With HISS, we obtain for V3MoRu12 (Imm2) (remark: doubtful: it includes the strain energy of another functional's geometry) an energy of mixing from VRu3 and MoRu3 in the P63/mmc structure of -2.378 meV/atom.